First-principles data

ordered AgGaSe0.5S0.5Te (C2, monoclinic) by SevenNet-l3i5 (machine-learned potential) → compression modulus 43 GPa
AlIn2N2As (P3m1, trigonal) by PET-OMat-S (machine-learned potential) → compression modulus 87 GPa
ordered Ba0.5Sr1.5MgAs2 (Cm, monoclinic) by MACE-MPA-0 (machine-learned potential) → compression modulus 38 GPa
NiTl2Br5 (I4mm, tetragonal) by SevenNet-l3i5 (machine-learned potential) (remark: doubtful: it relaxed to a cell whose proportions differ from the given one's by over 8%) → compression modulus 13 GPa
Ag2V (P6/mmm, hexagonal) by DFT-PBEsol (remark: not the ground state; doubtful) → compression modulus 151 GPa
Al3VMn2 (P4/mmm, tetragonal) by MACE-MPA-0 (machine-learned potential) → compression modulus 142 GPa
Ni2LaSrSb2 (P-3m1, trigonal) by SevenNet-l3i5 (machine-learned potential) → compression modulus 68 GPa
KCsS (R-3m, rhombohedral) by DFT-PBEsol → compression modulus 17 GPa